According to vdW-DF2, the (001) surface of SeS [P4/mmm] (13.7 Å film) has a vacuum work function of 5.2 eV.